Calculated properties

LiMg3Zr4N8 [P-4m2] by r2SCAN -> shear modulus 118 GPa, modulus of elasticity in tension 292 GPa
V4CN2 [Cmmm] by r2SCAN -> net magnetic moment μ 0.00 μB per atom